Calculations on the Ti-Ir-Rh-Cu compound TiIrRhCu (space group Pmmm) with vdW-DF-C09 yield a mean density of states in a window of roughly ±0.2 eV centred on EF of 0.866 states/eV per atom and a ⟨vF⟩ of 2.878 10⁵ m/s.